monoclinic SrTaO2N (Pc) | r2SCAN | effective mass of electrons: 0.51 mₑ